| Formula | Space group | Functional | Magnetization M [μ_B/atom] |
|---|---|---|---|
| trigonal PbCrPuO$_{6}$ | P$\bar{3}$1c | r2SCAN | 0.4 |
| monoclinic Au(AsF$_{6}$)F | P2$_{1}$/c | r2SCAN+rVV10 | 0.0 |
| rhombohedral Ba$_{2}$YbBiO$_{6}$ | R$\bar{3}$ | r2SCAN | 0.0 |
| cubic V$_{6}$CoIr | Pm$\bar{3}$ | r2SCAN | 0.0 |